Computed values

compound; space group; theory; remark; result
Fe6Al2C; Fm-3m; r2SCAN; -; ΔEf -0.03 eV/atom
Ruddlesden–Popper TiPrNaO4; -; HSE06; 4f levels left out; calculated VBM–CBM gap 4.28 eV